dibismuth tritelluride, 2D slab / hybrid DFT (HSE06) / electron affinity χ 4.29 eV
ordered W0.5Mo0.5S2, 2D slab, uniaxially strained by +1.6% along a shortest lattice vector / DFT (PBEsol) / electron affinity χ 4.14 eV
germanium(II) telluride, 2D slab / revPBE / electron affinity χ 3.28 eV
Sn6MgZnO8, sheet, +2% biaxial strain in its plane / DFT (PBEsol) (remark: doubtful) / electron affinity χ 2.33 eV
WMo3O12, sheet / DFT (PBEsol) (remark: doubtful) / electron affinity χ 7.99 eV
SnSSe, 2D slab / hybrid DFT (HSE06) (remark: doubtful) / electron affinity χ 5.30 eV
silicon monophosphide, 2D slab / LAK / electron affinity χ 3.68 eV
elemental phosphorus, 2D slab, uniaxially strained by +0.8% along a shortest lattice vector / DFT (PBEsol) / electron affinity χ 4.23 eV
boron monoarsenide, 2D slab / DFT (PBE) / electron affinity χ 4.20 eV
manganous bromide, 2D slab / DFT (PBE) / electron affinity χ 4.45 eV
Ga2Ge2S5, 2D slab, lattice parameters set to Sc2Ge2S5 values / DFT (r2SCAN) / electron affinity χ 5.52 eV
BiSb5Te9, 2D slab, uniaxially strained by +0.5% along a shortest lattice vector / WC / electron affinity χ 4.32 eV
Ba3SO6, 2D slab / DFT (PBE) / electron affinity χ 1.38 eV
Sb2Se2Te, sheet, +2.25% biaxial strain in its plane / DFT (PBEsol) (remark: doubtful) / electron affinity χ 5.12 eV
HfSSe, sheet / rev-vdW-DF2 / electron affinity χ 5.17 eV
SnGeSeTe, sheet, +2% uniaxial strain along a shortest lattice vector / DFT (LDA) (remark: doubtful) / electron affinity χ 4.36 eV